Computed values

compound, system, theory, remark, thermochemical threshold energy at 0 K [eV]
the gas-phase dissociative ionization e⁻ + CH3CHF2 → CH3CHF⁺ + F + 2 e⁻, "parent molecule: 1,1-difluoroethane", r2SCAN-D4//ωB97X-D3(BJ), -, 12.96
the gas-phase dissociative electron attachment e⁻ + SiFBr2I → SiFBr2 + I⁻, -, ωB97M-V//ωB97X-D3(BJ), not checked against measurements, 0.16
"dissociative electron ionisation of an isolated Ir(O2CH)3 molecule into Ir(O2CH)2⁺, neutral O2CH and 2 outgoing electrons", -, ωB97M-V//ωB97X-D3(BJ), not checked against measurements, 12.14
the gas-phase dissociative electron attachment e⁻ + SiFBr2I → SiFBrI⁻ + Br, -, CCSD(T)//ωB97X-D3(BJ), not checked against measurements, 0.80
the gas-phase dissociative ionization e⁻ + HfH4 → HfH3 + H⁺ + 2 e⁻, -, PBE0-D3(BJ)//ωB97X-D3(BJ), not checked against measurements, 16.87
the gas-phase dissociative electron attachment e⁻ + NHSiMe3 → SiMe3 + NH⁻, parent molecule: trimethylsilylaminyl radical, ωB97M-V//ωB97X-D3(BJ), not checked against measurements, 3.70
the gas-phase dissociative ionization e⁻ + BH2(AsH3) → BH2 + AsH3⁺ + 2 e⁻, -, B2GP-PLYP-D3(BJ)//ωB97X-D3(BJ), not checked against measurements; the neutral has a lower form, 10.67
dissociative electron attachment to gas-phase CHFBrI yielding CHFI⁻ + Br, -, ωB97M-V//ωB97X-D3(BJ), not checked against measurements, 1.12
the gas-phase dissociative electron attachment e⁻ + YO(OH) → YO + OH⁻, -, B2GP-PLYP-D3(BJ)//ωB97X-D3(BJ), not checked against measurements, 2.81
the gas-phase dissociative electron attachment e⁻ + ZrCl2(OEt) → ZrCl2⁻ + OEt, -, B2GP-PLYP-D3(BJ)//ωB97X-D3(BJ), not checked against measurements; a structure keeps a stray imaginary mode, 3.91
gas-phase ion-pair formation e⁻ + Rh(CO)(CNMe) → Rh(CO)⁺ + CNMe⁻ (as loosely held pieces) + e⁻, CNMe: methyl isocyanide, r2SCAN-D4//ωB97X-D3(BJ), not checked against measurements, 10.02
gas-phase dissociative electron attachment e⁻ + AlH3(NMe3) → AlH3⁻ + NMe3, -, CCSD(T)//ωB97X-D3(BJ), not checked against measurements, 1.05